Calculated properties

r2SCAN+rVV10 gives PuNaRbBr6 (P-31c, trigonal) an electron density of states mass of 13 m_e, an effective density of conduction states at 300 K of 1.2e+21 per cm³, a distance to the next conduction band of its spin of 0.00 eV, a distance to the conduction bottom of the other spin of 1.13 eV, a hole mass of 5.9 m_e and a hole density of states mass of 3.3 m_e. r2SCAN+U+rVV10 gives CoAgNaBr4 (I-4, tetragonal) a quadrupole coupling size (Br) of 103 MHz and a highest NQR line (Br) of 58.7 MHz. r2SCAN predicts that InZr3N (Cmcm, orthorhombic) has an energy of formation of -1.1 eV/atom. r2SCAN+rVV10 gives Sr2CaInO (P4/mmm) a field gradient Vzz (O) of -1.10 ×10²¹ V/m², a field gradient's asymmetry (O) of 0.00, a quadrupole coupling size (O) of 0.679 MHz and a highest NQR line (O) of 0.204 MHz. r2SCAN+U predicts that FeNaRb2O3 (Cmme, orthorhombic) has a nearest neighbours (Fe–O) of 1.88 Å, a nearest neighbours (Na–O) of 2.38 Å and a nearest neighbours (Rb–O) of 2.83 Å. r2SCAN+rVV10 predicts that GdTl9Te6 (I4/m, tetragonal) has an electrons per atom (filled shells, Tl 6s) of 1.8, a band centre from the valence band top (filled shells, Tl 6s) of -5.18 eV, an electrons per atom (filled shells, Tl 6p) of 1.2, an electrons per atom (filled shells, Gd 5d) of 1.8, an electrons per atom (filled shells, Gd 4f) of 7.1 and a band centre from the valence band top (filled shells, Gd 4f) of -5.67 eV. r2SCAN gives BeLi2GeO4 (I-4, tetragonal) a distance to the next valence band of 0.08 eV. r2SCAN predicts that Hg5O4Br2 (Ibam, orthorhombic) has a bulk over shear modulus of 3.72, a longitudinal sound speed of 2.79 km/s, a transverse sound speed of 1.24 km/s, a mean sound speed of 1.40 km/s, a Debye temperature of 153 K and a minimum lattice thermal conductivity of 0.40 W/(m K). HSE06 gives Zn2CuTl3F9 (C2/m, monoclinic) a sizes of the largest moments within atomic spheres (Cu) of 0.83 μB. r2SCAN predicts that Al2AgCa6 (Immm, orthorhombic) has a nearest neighbours (Al–Al) of 2.60 Å, a nearest neighbours (Ca–Al) of 3.15 Å and a nearest neighbours (Ca–Ag) of 3.29 Å. r2SCAN gives GaY4AsSe2 (P2/m, monoclinic) a resistivity times mean free path along worst axis of 54.4 ×10⁻¹⁶ Ω m². r2SCAN+rVV10 gives Mn2TeS6 (C2/m) an electrons per atom (filled shells, Mn 3d) of 5.3, a band centre from the valence band top (filled shells, Mn 3d) of -3.83 eV, an electrons per atom (filled shells, Te 5s) of 1.9, a band centre from the valence band top (filled shells, Te 5s) of -11.76 eV, an electrons per atom (filled shells, Te 5p) of 3.0 and an electrons per atom (filled shells, S 3p) of 4.5.